Computed values

| formula | space group | functional | ⟨mh*⟩ [m0] |
|---|---|---|---|
| Hg2SO4 | Pmma | r²SCAN+D4, averaged at 300 K | 0.53 |
| LiCrS2 | P-3m1 | r²SCAN, averaged at 300 K | 1.53 |